Computed values

| Crystal | Case | Functional | Remark | Shortest Si–Si bond length [Å] | Length of the longest silicon–silicon bond [Å] | Bond length from surface Si to adsorbate Si [Å] |
|---|---|---|---|---|---|---|
| bare Si(100), with buckled dimers (p(2×2)) | surface Si atom (bonded to 3 Si, and to Si of the adsorbate; 0.3 Å below the adsorbate-free surface's top heavy atom) beside reacted SiMeCl3 (split into CH3Cl2Si (on Si) and Cl (on Si)), coverage 0.85 per nm² | r²SCAN+rVV10 | other products may be lower | 2.35 | 2.41 | 2.33 |